Task: estimate the r2SCAN result for a Se atom occupying a B lattice site in AlB2-type MoB2 (12.5% Se doping).
Answer: mean distance between the dopant and its 3 nearest neighbours 2.691 Å and change in average atomic volume 47.90 %

Q: What does r²SCAN+rVV10 give for Ni substituting for Te (3-fold site) in beta-As2Te3 (R-3m) (1 in 21)?
A: The mean distance between the dopant and its 3 nearest neighbours is 2.460 Å and the change in average atomic volume is -2.177 %.

Q: What does PBEsol give for a P atom occupying an O lattice site (site 2 of 3) in V2BaO6 (C2/m, #12) (sublattice concentration 1/36)?
A: The mean distance between the dopant and its 3 nearest neighbours is 2.531 Å and the change in average atomic volume is -0.315 %.

Q: What does r2SCAN give for a Cl atom occupying a Se lattice site (next to 2 Mo and 1 Sn) in a sheet of MoSnSe4 (sublattice concentration 1/24) (remark: doubtful: the result may have an error that comes from the set-up or the analysis)?
A: The mean distance between the dopant and its 3 nearest neighbours is 2.723 Å.